First-principles data

| Crystal | Symmetry | System | Method | Conduction band minimum below the vacuum level [eV] |
|---|---|---|---|---|
| Ba<sub>3</sub>P<sub>6</sub>O<sub>6</sub>N<sub>8</sub>(0001) slab | P-3 | terminated by half a plane of Ba, with Ba and 3 O beneath, from the bulk band edges | r2SCAN | -1.90 |
| Ba<sub>3</sub>CaRuO<sub>6</sub>(01-12) slab | R-3c | terminated by half a plane of BaCa, with O beneath, from the bulk band edges | r2SCAN | 1.92 |
| Mg<sub>2</sub>TaN<sub>3</sub>(010) slab | Cmc2<sub>1</sub> | Mg<sub>2</sub>TaN<sub>3</sub>-terminated, with Mg<sub>2</sub>TaN<sub>3</sub> beneath, from the bulk band edges | HSE06 | 0.83 |
| Ag<sub>3</sub>VSe<sub>3</sub>S(0001) slab | R3m | V-terminated, with 3 Se beneath, from the bulk band edges | HSE06 | 3.38 |
| delafossite CuScO<sub>2</sub>(01-12) slab | R-3m | O-terminated, with CuSc beneath, from the bulk band edges | r2SCAN | 2.36 |
| Sb<sub>2</sub>AsSe<sub>2</sub>(10-1) slab | C2/m | Sb-terminated, with Se and As beneath, from the bulk band edges | HSE06 | 3.87 |
| wurtzite-derived Mg2SbN3 | Cmc21 | (010) surface, ending in Mg2SbN3 over Mg2SbN3, from the bulk band edges | r2SCAN | 3.45 |
| NaInI<sub>4</sub>(10-3) slab | P2<sub>1</sub>/c | terminated by Na<sub>0.5</sub>I (out of NaInI<sub>4</sub>), with Na<sub>0.5</sub>InI<sub>3</sub> (out of NaInI<sub>4</sub>) and NaInI<sub>4</sub> beneath, from the bulk band edges | r2SCAN+rVV10 | 3.41 |
| BaCaMnTe<sub>3</sub>(100) slab | Cmcm | BaCaMnTe<sub>3</sub>-terminated, with BaCaMnTe<sub>3</sub> beneath, from the bulk band edges | r2SCAN+rVV10 | 3.20 |
| Zn2TiO4 | Imma | (001) surface, ending in Ti2O4 over Zn, from the bulk band edges | HSE06 | 3.88 |
| GaAlAsP | R3m | (01-18) surface, ending in GaAlAsP over GaAlAsP, from the bulk band edges | HSE06 | 3.63 |
| Ba<sub>7</sub>Sn(BO<sub>3</sub>)<sub>6</sub>(10-11) slab | R-3 | Ba-terminated, with 2 O beneath, from the bulk band edges | r2SCAN | -0.12 |